First-principles data

formula, symmetry, case, functional, remark, result, experiment
AsCl₃S₂, "P1̄, #2", -, "G0W0 from r²SCAN, before the exciton", -, "calculated band gap by G0W0, before the exciton 2.63 eV", -
CN₂NbTi₂, "R3̄m, #166", -, r²SCAN, -, shear modulus 199 GPa; Young's modulus 489 GPa, -
CuGaO₄Pb₂, "P2₁/c, #14", -, r²SCAN+U, -, calculated band gap 1.14 eV, -
Ag₂GeS₄Zn, "I4̄2m, #121", -, r²SCAN, -, formation energy -0.46 eV/atom, "Ag2GeS4Zn (phase not stated): formation enthalpy -448.9 kJ/mol (298.15 K, from equilibrium with GeS, Ge and ZnS, extrapolated from about 500 K, EMF of galvanic cells)"
NiO₆PdRh₂, "R3, #146", -, r²SCAN+U, -, bulk modulus 228 GPa, -
SiS2F12, R-3, -, HSE06+D3, -, formation energy -2.24 eV/atom, -
AlAs₃CdSi, "P2₁, #4", (101̄) facet, r²SCAN, -, surface energy 0.57 J/m2, -
Ni₂O₄Zn, "I4₁/amd, #141", temperature: 300, Boltzmann equation in the hybrid HSE06, without scattering by spins, mean lattice thermal conductivity in HSE06 at 300 K 27.6 W/(m K); lattice thermal conductivity in its worst direction at 300 K by the Boltzmann equation in HSE06 22.49 W/(m K); ratio of the best direction's lattice thermal conductivity to the worst's at 300 K by the Boltzmann equation in HSE06 1.34, -